{"compound": "elementary step CH3CHC(O)CHCCHC* + O* → CH2CHC(O)CHCCHC* + OH* on Ru(0001)", "method": "RPBE//rev-vdW-DF2", "activation energy relative to the separately adsorbed reactants [eV]": 1.45}
{"compound": "reaction Mo(EtCp)2* + O* → Mo(cyclo[C(CHCH3)CHCHCHCH])(EtCp)* + OH* on Mo(110)", "method": "rev-vdW-DF2", "remark": "this method missed its lab check; the barrier may be too low, as DFT didn't follow the whole path", "activation energy relative to the separately adsorbed reactants [eV]": 2.01}